Simulation summary

Cl_i in an Ru(0001)/a-HfO₂/Ru(0001) stack, 1.8 Å from the outermost electrode layer at interface 1, areal density 10.5×10¹³ cm⁻²
functional: LAK
remark: one site in one model
number of Bader electrons that the electrode gains from the defect: -0.46
Bader charge of the Cl atom: -0.53 e